Calculated properties

| crystal | space group | system | theory | result |
|---|---|---|---|---|
| Fe3Sb7O14Br2 | R3 | - | r²SCAN+U+rVV10 | E_f -1.30 eV/atom |
| ScPtSi | Pnma | start: r²SCAN | G0W0@r²SCAN | G_0W_0(r²SCAN) QP spectral weight Z at the Fermi energy 0.70; G0W0 band narrowing at the Fermi level (r2SCAN starting point) -8 %; G0W0 occupied bandwidth (r2SCAN starting point) 6.95 eV |